compound, system, theory, remark, length of the new O-Sn bond in the product [Å]
"fluorinated rutile SnO2(110), with 9.3 F per nm²", "ligand transfer F* + Hhfac → hfac* + HF, which hands hfac to a top Sn atom (originally bonded to 5 O and 1 F), 1.29 nm² cell", r²SCAN+rVV10, its electronic state is in doubt; sensitive to the slab's thickness, 2.00